formula & case & functional & boron-11 quadrupole coupling constant (QCC) [MHz] & η_EFG & integrated spin magnetization in the atom's Voronoi volume [electrons] & atomic s spin population ρs (PAW sphere) [electrons] \\
\hline
h-BN & C_N-O_N complex, at the measured lattice, charge +1, spin 1/2, about Cs symmetry, nucleus: B with 2 N at 1.43 Å and 1 C at 1.52 Å, 1.52 Å from the atom with the most spin & HSE06 hybrid DFT & 4.10 & 0.13 & 0.025 & -0.003 \\